Computed values

non-crystalline In–Ga–Zn oxide with [In]:[Ga]:[Zn] = 1:4:1, Zn atom (bonded to 3 O at 1.91 to 1.93 Å), defect-free, melt-quenched sample 4 | r2SCAN with semicore states (remark: such values missed their lab check; a learned potential made the glass) | ⁶⁷Zn quadrupole coupling C_Q (eQV_zz/h) 50.5 MHz
amorphous HfO2 with 6.7 OH per nm², then modified (added HCl: 5.0 per nm²), recoil ejection of HfCl3 from the surface, HfCl3 incl. shared ligands, outward surface-normal kick, 4 Hf-O, 1 Cl-Hf surface bonds, Hf 1.85 Å below the top atom, 1.19 nm² cell, 0 K | r2SCAN molecular dynamics (remark: not checked against measurements; may be off, as the trajectory didn't conserve energy well; a learned potential made the glass) | estimated asymptotic outward kinetic energy of HfCl3(OH) for an initial recoil energy of 8.154 eV 0.14 eV
bixbyite In2O3, defect pair of a vacancy on the O sublattice and a N-for-O substitution, N↑ − N↓ equivalent to 1 μB at q = +2 and 0 μB at q = +1, higher-lying local minimum at q = +2 | DD-r2SCAN (remark: one charge is never the lowest (negative U); such barriers missed their lab check, and real ones can be far lower) | Eb,n (classical, CC diagram, q = +2 before capture) 0.16 eV | Marcus electron-capture barrier, q = +2 0.21 eV
reaction Al(N(CH3)2)Cl2* → AlCl2* + N(CH3)2* on Al/Cu-terminated θ-CuAl2(101) | rev-vdW-DF2 (remark: this method missed its lab check) | reaction barrier measured from the adsorbed reactant 0.63 eV | apparent activation energy relative to the gas-phase reactant -1.49 eV
the reaction TiCpCl3* → TiCl3* + (Cp)* on Si-terminated C54-TiSi2(111) precovered with 3.7 N(CH3)2 per nm², 1.36 nm² cell | optB88-vdW//rev-vdW-DF2 (remark: the same calculation in rev-vdW-DF2 missed its lab check on clean surfaces' barriers; the surface itself rearranges; the layer rearranges into a higher form than its reference, and a lower one may exist; a lower path may have been missed; only an estimate, as no saddle converged) | reaction barrier measured from the adsorbed reactant 3.19 eV | apparent activation energy relative to the gas-phase reactant 2.34 eV
MoCp(CO)2(NO) adsorbed on Mo(321) precovered with 10.8 O per nm², supercell area of 1.67 nm² | optB88-vdW//rev-vdW-DF2 (remark: the same calculation in rev-vdW-DF2 missed its lab check on clean surfaces) | binding energy to the surface (negative if bound) -3.00 eV
CH3C(O)2CHC(CH3)O* → acac* + O* on the Rh(100) surface, acac: acetylacetonate | r2SCAN+rVV10//rev-vdW-DF2 (remark: the same calculation in rev-vdW-DF2 missed its lab check) | reaction barrier measured from the adsorbed reactant 0.34 eV
reactant-side complex (gas-phase ligand exchange, Al(CH3)2Cl + SiCl(CH3)3 → Al(CH3)Cl2 + Si(CH3)4), total electron spin 0 | ωB97M-V//ωB97X-D3(BJ) (remark: not checked against measurements) | enthalpy change from the free reactants at 298 K -47.9 kJ mol⁻¹
Ga-Zn-O in the amorphous phase (Ga:Zn at. ratio 1:1), hydroxyl's O at interstitial H (charge +1) | LAK on r2SCAN geometries (remark: such values missed their lab check; a learned potential made the glass; some sites include a lasting rearrangement of the glass) | mean absolute nuclear quadrupole coupling constant C_Q of oxygen-17 across the 9 sites bonded to 1 gallium and 2 zinc neighbours 5.03 MHz | average absolute quadrupolar coupling constant C_Q of O-17, 5 sites bonded to 3 Zn 5.98 MHz
cubic GaAs, defect pair of the H interstitial and an As antisite on the Ga site, net spin moment: 1 μB for charge 0, 0 μB for charge -1 | HISS (remark: one charge is never the lowest (negative U); such values missed their lab check) | reorganization energy in charge state 0, from the optimized geometry of charge state -1 0.12 eV | Huang–Rhys factor in charge state 0, starting from the geometry of charge state -1 5.7 | ħω_eff, charge state q = 0, along the 0/-1 configuration coordinate 20 meV | reorganization energy in charge state -1, from the optimized geometry of charge state 0 0.13 eV | Huang–Rhys factor in charge state -1, starting from the geometry of charge state 0 5.8 | ħω_eff, charge state q = -1, along the 0/-1 configuration coordinate 21 meV
free-standing (111) slab of cubic (Fm-3m) ZrO2 with 5 cation layers, 2 H2O(ads) per side per cell, cell area 45 Å² | r2SCAN+rVV10 (remark: not checked against measurements; the film left that phase as it relaxed, and what it became depends on the search) | effective coordination number (ECN) in cation layer 1 from the surface, top and bottom averaged 5.9 | effective coordination number (ECN) in cation layer 2 from the surface, top and bottom averaged 6.2 | effective coordination number (ECN) in cation layer 3 from the surface, top and bottom averaged 6.3
In-Zn-O in the amorphous phase (In:Zn at. ratio 1:1), Zn atom (bonded to 4 O; 2.82 Å from the defect) at an O vacancy holding one H (charge -1; as H on metal; the missing O was bonded to 3 In; nearest metals In at 2.1 Å, In at 2.2 Å, In at 2.3 Å, Zn at 3.1 Å and Zn at 3.2 Å) | r2SCAN meta-GGA (remark: such values missed their lab check; a learned potential made the glass; it may ionize in a larger cell; metals trap two of the electrons, and in HSE06 such forms are almost never as stable as charge +1) | ⁶⁷Zn quadrupole coupling C_Q (eQV_zz/h) 21.7 MHz | ηQ 0.73
amorphous InGaZnO4 generated with a cooling rate of 3 K/ps, O atom (neighbours Ga at 1.85 Å (which has 4 O), Zn at 1.90 Å (4 O), Zn at 2.07 Å (5 O)), quenched sample no. 5, free of defects, convolved with a 1 eV broadening function, energies calibrated on the observed peak of ZnO | r2SCAN with a full core hole (remark: such values missed their lab check; a learned potential made the glass) | O K-edge XANES onset energy at σ = 0.25 Mb 532.09 eV | O K-edge absorption centroid position in the 528–548 eV window 538.53 eV | location of the 1st of 3 maxima in the O K-edge absorption cross-section 534.8 eV | O K-edge absorption peak energy (2nd of 3 peaks) 540.2 eV | oxygen K-edge NEXAFS peak position (3rd peak out of 3) 545.7 eV
AlN(0001) with 0.75 F per top-layer Al atom, surface F atom (bonded to H and Al; level with the adsorbate-free surface's top heavy atom) beside intact adsorbed HF, coverage 1.00 × 10¹⁴ cm⁻² | PBEsol ΔSCF on r2SCAN+rVV10 geometries (remark: its lab check passed, but had no case like this; the slab has an unscreened polarization field; partly dissociated, with a bond stretched by over 18%; the slab's own field lowers the top's lines by roughly 0.55 eV against the substrate's; a bond of the surface opens) | F 1s core-level binding energy (CLBE, from the surface's pre-adsorption vacuum level, aligned to one measured peak) 693.03 eV
reaction in which H2O2 oxidizes the Si-Si bond of the silicon model cluster Si(SiH3)(OH)2-SiH3 in water, cluster-continuum, 1 added explicit waters, etchant at 1 M, stepwise oxidative path | ωB97M-V/SMD//B3LYP-D4 (remark: this method missed its lab check) | Gibbs free energy of association of the separated reactants into the reactant complex at 25 °C 21.8 kJ mol⁻¹ | free energy of TS1 with respect to the isolated reactants at 25 °C (Si–O formation with 2 H transfers) 105.6 kJ mol⁻¹ | Gibbs free energy of the intermediate (adduct) relative to the separated reactants at 25 °C 71.6 kJ mol⁻¹ | Gibbs free energy change from the separate reactants to transition state 2 (Si–O bond formation, Si–Si and O–O bond rupture, H transfer) at 25 °C 85.9 kJ mol⁻¹ | relative free energy of the product complex (PC) at 25 °C, with the sum of the isolated reactants set to zero -534.2 kJ mol⁻¹
amorphous SiO2 with an amorphous HfO2 overlayer, O atom (bonded to 3 Hf at 2.01 to 2.07 Å; 2.1 Å from the defect's centre; 3.0 Å into the amorphous HfO2 from the interface) at interstitial H (charge -1; 2.9 Å into the amorphous HfO2 from the interface) in a stack | PBEsol ΔSCF on HSE06 geometries (remark: atoms' shifts narrowly missed their lab check; one small model of the interface; includes a wider rearrangement of the stack) | O 1s BE shift vs. the same atom without the defect -0.35 eV | O 1s ΔBE, initial-state part (with defect minus without, same atom) -0.41 eV | contribution of final-state screening to the oxygen 1s XPS shift compared with the same atom without the defect 0.06 eV